Calculated properties

r2SCAN meta-GGA gives B1 BeO a calculated VBM–CBM gap of 9.4 eV. In the lab, BeO (P63mc) shows a band gap of 10.6 eV.

HSE06 hybrid DFT predicts that Ta6CP5 in No. 38 has a calculated VBM–CBM gap of 0.0 eV.

DFT (PBEsol) gives PbGe2SeTe2 in No. 139 a calculated VBM–CBM gap of 0.2 eV.

DD-RSH-CAM gives C6H6Cl6FeO9Ru2 in No. 2 (external pressure of 0.5 GPa) a calculated VBM–CBM gap of 5.9 eV.

r2SCAN0 predicts that CaH2 in Fm-3m (+0.5% biaxial strain in the (001) plane) has a calculated VBM–CBM gap of 2.0 eV.

HISS gives InAu3Mn in No. 11 a calculated VBM–CBM gap of 0.0 eV.

r2SCAN meta-GGA gives alpha-PbO2 in Pbcn (+1.6% uniaxial strain along [001]) a calculated VBM–CBM gap of 0.0 eV. When unstrained PbO2 (β, P42/mnm) is measured, the optical gap is 1.7 eV.

PBEsol+U+SOC gives Al4CuPtBa2 in No. 38 a calculated VBM–CBM gap of 0.0 eV.